Calculated properties

r2SCAN+rVV10 with HSE06 band edges run on CsSbPo2 in P21/c, strontium-for-cesium substitution (Sr_Cs), in the growth that favours it most finished: defect formation energy at mid-gap = 0.62 eV
r2SCAN+rVV10 with HSE06 band edges run on Ca6Bi2AsP in P21/c, lithium-for-calcium substitution (Li_Ca), site 4e at 0.14 0.04 0.25 (remark: further charges may be stable) finished: acceptor level (0/-) above Ev = 0.23 eV, acceptor level (0/-) below Ec = 1.14 eV